Calculations on TaNbVN3 (P-6m2) (P-6m2-type order, 14% pairs of dissimilar atoms) with GGA-PBE yield a cell volume per atom of 10.2 Å³ per atom.
Calculations on CdZnAsI (R3m) (-3% biaxial strain parallel to (0001)) with GGA-PBEsol (remark: without LO-TO splitting) yield a top zone-centre optical mode of 262 cm⁻¹.